DFT results

PBEsol gives monoclinic NiCo₄Ru₃ (Pm) a formation energy from the elements of 0.16 eV/atom.